Calculated properties

HISS gives a (100)-oriented Sr₂MgSb₂ surface (Cmc2₁) (thickness t = 9.5 Å) a computed band gap of 1.20 eV.